Calculated properties

Crystal & Symmetry & Case & Theory & Result \\
\hline
α-Mg$_{3}$Bi$_{2}$ & - & - & r²SCAN & atomic volume 27.9 Å^3/atom \\
IrCoAl$_{4}$ & #123 & - & GGA-PBEsol & formation energy from the elements -0.55 eV per atom \\
Mg$_{2}$TiSnO$_{6}$ & #146 & biaxially strained by -1.2% in the (10$\bar{1}$0) plane & GGA-PBEsol & lattice parameter c 13.80 Å; crystallographic density D$_{x}$ 4.866 g/cm^3; mean nearest-neighbour (NN) spacing 1.963 Å; shortest center-to-vertex distance in the Sn coordination polyhedron 2.005 Å; longest center-to-vertex distance in the Sn coordination polyhedron 2.167 Å; lattice strain Δd/d$_{0}$ of the (10$\bar{1}$0) planes 0.936 % \\
TaMoS$_{2}$Se$_{2}$ & #156 & biaxially strained by -1.5% in the (0001) plane & optB88-vdW & calculated electronic band gap 0.00 eV \\
Sn$_{2}$OF$_{5}$ & #12 & - & SevenNet-l3i5 (machine-learned potential) & formation energy from the elements -2.32 eV per atom \\
antiperovskite La$_{3}$InN & - & biaxially strained by -1% in the (001) plane & r²SCAN & density of states within about 0.2 eV of the Fermi energy 0.439 states/eV per atom; strain energy 2.644 meV per atom; mean biaxial stress (tension positive) -1.562 GPa \\
Ga$_{3}$AlN$_{4}$ & #6 & pressure: 10 GPa & PBEsol+D3 & reciprocal of the direction-averaged inverse hole effective mass 0.525 m_0 \\
AgCu$_{2}$Al$_{3}$ & #42 & biaxially strained by -0.8% in the (001) plane & GGA-PBEsol & calculated electronic band gap 0.00 eV \\